We ran r2SCAN on ZnBi<sub>2</sub>O<sub>4</sub> (C2/m, No. 12) and found that its elastic stiffness constant C<sub>11</sub> is 103 GPa, its elastic stiffness constant C<sub>12</sub> is 22.5 GPa, its elastic stiffness constant C<sub>13</sub> is 39.4 GPa, its elastic stiffness constant C<sub>22</sub> is 162 GPa, its elastic stiffness constant C<sub>23</sub> is 46.8 GPa and its elastic stiffness constant C<sub>33</sub> is 78.5 GPa.